{"formula": "Si3Ge2Sn", "sg": "P3m1, no. 156", "case": "ε_biax = +0.5% in the (0001) plane", "xc": "PET-MAD-S 1.6 (machine-learned potential)", "average volume per atom [Å³ per atom]": 23.5}
{"formula": "Zn2Ga2S5", "sg": "P-3m1, no. 164", "xc": "vdW-DF-C09", "average volume per atom [Å³ per atom]": 17.4}